DFT results

- V4SiC2S in P-6m2: r²SCAN imaginary dielectric function ε2 (interband only) at 3 eV 12, imaginary dielectric function ε2 (interband only) at 5 eV 13
- RbUBr6 in R-3: r2SCAN+rVV10 electron effective mass 6.90 m0
- Zr2Ni9In in P4/mmm: r²SCAN elastic stiffness constant C11 254 GPa, elastic stiffness constant C12 148 GPa, elastic stiffness constant C13 147 GPa, elastic stiffness constant C33 254 GPa, elastic stiffness constant C44 109 GPa, elastic stiffness constant C66 105 GPa
- Hf3MoB4 in Pm: r²SCAN elastic stiffness constant C44 223 GPa, elastic stiffness constant C55 174 GPa, elastic stiffness constant C66 190 GPa, elastic stiffness constant C15 18.5 GPa, elastic stiffness constant C25 -12.0 GPa, elastic stiffness constant C35 5.0 GPa
- SrSe in R3m: r2SCAN+rVV10 ΔE(VB1–VB2) 0.18 eV
- CaTi4N6 in Cmcm: r²SCAN computed minimum direct band gap 0.87 eV
- NaTl2TmF6 in C2/m: r²SCAN per-atom electron population of the occupied Tl(6s) states 1.9, barycentre of the filled part of the Tl 6s band referenced to the valence band edge Ev -1.72 eV, per-atom electron population of the occupied Tl(6p) states 0.4, barycentre of the filled part of the Tl 6p band referenced to the valence band edge Ev -2.46 eV, per-atom electron population of the occupied Tm(5d) states 1.1, barycentre of the filled part of the Tm 5d band referenced to the valence band edge Ev -3.01 eV
- LiAuCm4O8 in Cmmm: r²SCAN electron effective mass 1.40 m0
- ZnAlAsS in R3m: r²SCAN electron effective mass mn* (density of states) 0.20 m0, conduction-band effective DOS at room temperature 2.3e+18 cm⁻³, E_CB2 − E_CB1 1.50 eV, mh* 0.54 m0, effective hole mass for density of states calculations 1.3 m0, effective density of states at the valence band edge at room temperature 3.7e+19 cm⁻³
- Ag4TiSe4 in I-42m: HSE computed minimum direct band gap 2.35 eV, computed energy gap including spin-orbit interaction 1.94 eV
- YMgFe2O6 in P1: r2SCAN+U shifted to the HSE06 gap RI (long-wavelength limit) 2.60, ε∞ 6.74, refractive index n (λ = 589 nm) 2.49, static electronic birefringence 0.587, optical birefringence at 589 nm 0.160, direct-transition absorption onset at α = 1 × 10⁴ cm⁻¹ 1.63 eV
- Ti3IrO in Cmcm: r²SCAN K0 207 GPa
- Rb2UBr6 in P21/c: r2SCAN+U bulk modulus divided by modulus of rigidity 2.65, vl 1.60 km/s, vt 0.80 km/s, average elastic wave velocity vm 0.90 km/s, ΘD 79 K, κL,min 0.15 W/m·K
- Ge(NH3)2F4 in P21/c: r2SCAN+rVV10 shifted to the HSE06 gap RI (long-wavelength limit) 1.45, ε∞ 2.11, refractive index n (λ = 589 nm) 1.46, static electronic birefringence 0.015, optical birefringence at 589 nm 0.014, Abbe number 95
- Mn2AuC in P63/mmc: r2SCAN+SOC magnetic anisotropy energy density -2.46 MJ/m³, magnetocrystalline energy -0.38 meV per magnetic atom
- KYb2F7 in Cmmm: r2SCAN shifted to the HSE06 gap index of refraction along a at a wavelength of 589 nm 1.39, refractive index at 589 nm for light polarized along b 1.40, refractive index along the c axis at 589 nm 1.40